Computed values

According to r²SCAN+rVV10, the (0 0 1) surface of NiPS3 (C2/m, No. 12) (3 S termination above P) has a change in distance of the outermost S atoms from the slab midplane on relaxation of 0.01 Å.
According to r²SCAN, the (112) surface of Ag2Cu2O3 (I41/amd) (ending in half a plane of AgCuO2 over AgCuO) has a change in distance of the outermost Cu atoms from the slab midplane on relaxation of -0.29 Å and a change in distance of the outermost Ag atoms from the slab midplane on relaxation of -0.08 Å.
According to r²SCAN, a V_Sn^{×} center in SnZrBa2O6 (Fm-3m, No. 225) (Sn-rich limit) has a defect formation enthalpy ΔHf of 10.86 eV.
According to HSE, the (1 0 0) surface of Ga3Ru (P4_2/mnm, No. 136) (RuGa2 termination above RuGa2, from the bulk band edges) has an electron affinity (EA) of 3.80 eV.
At the HSE level, Si on Y's site next to interstitial H in cubic Y2O3 (Ia-3) (remark: Si_Y–H_i(-2) has rearranged away from the named sites) shows a pair binding energy (positive if bound) for (Si_Y-H_i)′′ from Si_Y′ + H_i′ of -0.19 eV.
According to r²SCAN with HSE06 band edges, a V_S center in CdMg5S6 (C2/m, No. 12) (8j position, fractional coordinates 0.24, 0.17, 0.25, at the defect's most favourable allowed chemical potentials) (remark: further charges may be stable) has an E_form (EF at midgap) of 1.37 eV.
According to r²SCAN, the (1 1 0) surface of half-Heusler NiMnSb (NiMnSb termination above NiMnSb) has an E_vac − EF of 4.54 eV.
At the HSE level, a statistically disordered mixed crystal of Sr4Hf2.714Ti0.286O10 (I4/mmm, No. 139) shows a computed Eg (with SOC) of 4.73 eV, a computed smallest direct band-gap energy Eg,dir of 4.96 eV and a computed band gap bowing parameter of 4.10 eV.